At the Stillinger-Weber (force field) level, ordered Hg0.6Zn0.4S (R3m) shows an atomic volume of 23 Å³/atom.
According to HSE03, NiRu2W3 (P4/mmm) (remark: without LO-TO splitting) has a top zone-centre optical mode of 219 cm⁻¹.
At the DFT-LDA level, MoZrS2Te2 (P3m1) (remark: doubtful: it includes the strain energy of another functional's geometry) shows a formation energy per atom of -0.8 eV atom⁻¹.
According to r²SCAN, Sn3ZnPb2S6 (C2/m) (in the Pb2CdSn3S6 lattice) has a harmonic mean of the directional hole effective masses of 0.300 m_e.
At the r²SCAN level, Hg3Sn3Se2Te4 (C2/m) (50% unlike-species pairs, C2/m ordering) shows a density of electronic states g(E) within roughly 0.4 eV on either side of the Fermi level of 0.352 states/eV per atom and an energy difference ΔE with respect to the Cm ordered configuration of -7.168 meV atom⁻¹.
According to r²SCAN, Sn2In3AlMn6Zr (P-6m2) (ISPIN = 1) (remark: doubtful: it includes the strain energy of another functional's geometry) has an energy referenced to the solution from a ferromagnetic initial guess of 766.0 meV per Mn atom.
According to PBEsol+D3, SnMgO2 (Pmn21) (in the CdSnO2 lattice) has a harmonic mean of the directional hole effective masses of 1.075 m_e.
According to HISS, Ru2AgCu3 (Amm2) has an atomic volume of 14 Å³/atom.
According to PET-OMat-S (machine-learned potential), A15 PbV3 (remark: without LO-TO splitting) has a top zone-centre optical mode of 229 cm⁻¹.
At the DFT-LDA level, Pb5MgSe6 (R32) shows an atomic volume of 32 Å³/atom.
According to AM05, MoAs2 (Cmc21) (-1% biaxial strain parallel to (001)) has a density of electronic states g(E) within roughly 0.2 eV on either side of the Fermi level of 0.200 states/eV per atom.
According to r²SCAN, In2Sc2P3F3 (C2) (-3% uniaxial strain parallel to [010]) has a harmonic mean of the directional hole effective masses of 1.493 m_e, an E_strained − E_unstrained of 2.290 meV atom⁻¹ and an axial stress under uniaxial loading (tensile positive) of -1.102 GPa.